compound & symmetry & functional & calculated energy band gap [eV] \\
\hline
trigonal BaSr$_{2}$Bi$_{2}$ & P-3m1, #164 & HSE06 & 1.34 \\
monoclinic Ca$_{3}$Ce$_{2}$PaP$_{6}$ & C2/m, #12 & HSE06 & 0.00 \\